At the DFT (r2SCAN) level, BaFeN3 [No. 63] shows a conduction-band density-of-states effective mass of 2.0 m₀, a conduction band effective density of states Nc at 300 K of 7.2e+19 cm⁻³, an E(next same-spin CB) − E(lowest CB) of 0.41 eV, a valence-band hole effective mass of 2.9 m₀, a hole DOS mass mdh of 5.8 m₀ and an effective density of states for holes at T = 300 K of 3.5e+20 cm⁻³.

At the DFT (r2SCAN) level, ruthenium-99 Mössbauer spectra of Rb5RuO4F2 [No. 38] shows a Ru Mössbauer isomer shift with respect to ruthenium metal of 0.10 mm/s, a quadrupole coupling eQV_zz at the Ru site of 1.23 mm/s, a Ru-site Vzz of 15.8 ×10²¹ V/m² and an electric field gradient asymmetry η at the ruthenium nucleus of 0.11.